Computed values

Li2OsRuF12 (lithium osmium ruthenium fluoride) (C2, no. 5) / DFT (PBEsol) / mean bond length between the Li site and its 6 nearest neighbours 2.036 angstrom